Simulation summary

We ran Hartree-Fock on SrMg2BiSb (space group Cmcm) (remark: doubtful: the cell and its end members may not have kept one structure) and found that its mixing energy relative to SrMg2Bi2 and SrMg2Sb2 in the I4/mmm structure is 0.954 meV/atom.